Computed values

compound; symmetry; system; functional; density of states N(E) averaged over approximately EF ± 0.4 eV [states/eV per atom]
zirconium aluminum antimonide Zr₅AlSb₃; P6₃/mcm, No. 193; neutral Sb_Al center, 36-atom cell; r2SCAN; 0.442